First-principles data

Within PBEsol, Ag2Cu4As2Se3S5 (Cm, monoclinic) is found to have an energy of mixing from AgCu2AsS4 and AgCu2AsSe4 in the I-42m structure of 4.873 meV/atom.
AgCu2AsSe2S2 (Fmm2, orthorhombic) was studied in MACE-MPA-0 (machine-learned potential), where its energy of mixing from AgCu2AsS4 and AgCu2AsSe4 in the I-42m structure equals 1.681 meV/atom.